Simulation summary

β-Ga2O3:As (C2/m) with [As] = 1.6×10²¹ cm⁻³ (4.17% of the Ga sites), periodic array of neutral dopants, site beside 6 O, at the undoped r2SCAN lattice, site symmetry m, no spin-orbit coupling
functional: HSE06 on r²SCAN geometries
remark: not checked against measurements; another form is close in energy, and other methods may prefer it; one dopant per cell can't show mixed charge states
ratio of free-carrier concentration in the host bands to dopant concentration: 0.00

AlN:S (P63mc, [S] = 1.3×10²¹ cm⁻³, 2.78% of N sites), periodic array of neutral dopants, at the undoped r2SCAN lattice, site symmetry m, no spin-orbit coupling
functional: TASK on r²SCAN geometries
remark: not checked against measurements; one dopant per cell can't show mixed charge states
ratio of free-carrier concentration in the host bands to dopant concentration: 0.00

InGaZnO4:Re (R3m, 11.1% substitution on the Ga site, [Re] = 1.4×10²¹ cm⁻³), crystal with Ga and Zn in separate layers, periodic array of neutral dopants, at the undoped r2SCAN lattice, site symmetry m, no spin-orbit coupling
functional: HSE06 on r²SCAN geometries
remark: not checked against measurements; another form is close in energy, and other methods may prefer it; one dopant per cell can't show mixed charge states
ratio of free-carrier concentration in the host bands to dopant concentration: 0.00

GaN (P63mc) with Y on 2.78% of the Ga sites (1.2×10²¹ cm⁻³), periodic array of neutral dopants, at the undoped r2SCAN lattice, no spin-orbit coupling
functional: LAK on r²SCAN geometries
remark: not checked against measurements
ratio of free-carrier concentration in the host bands to dopant concentration: 0.00

O-substituted AlP (F-43m, 3.12% O occupancy on the P site, 7.6×10²⁰ cm⁻³), periodic array of neutral dopants, at the undoped r2SCAN lattice, site symmetry 3m, no spin-orbit coupling
functional: TASK on r²SCAN geometries
remark: not checked against measurements; one dopant per cell can't show mixed charge states
ratio of free-carrier concentration in the host bands to dopant concentration: 0.00

Zn2SnO4 (P4122) with 12.5% Si substitution for Sn (1.5×10²¹ cm⁻³), periodic array of neutral dopants, at the undoped r2SCAN lattice, no spin-orbit coupling
functional: LAK on r²SCAN geometries
remark: not checked against measurements
ratio of free-carrier concentration in the host bands to dopant concentration: 0.00

Zr-substituted GaAs (F-43m, 1.56% Zr occupancy on the Ga site, 3.4×10²⁰ cm⁻³), periodic array of neutral dopants, at the undoped r2SCAN lattice, no spin-orbit coupling
functional: TASK on r²SCAN geometries
remark: not checked against measurements; one dopant per cell can't show mixed charge states
ratio of free-carrier concentration in the host bands to dopant concentration: 0.00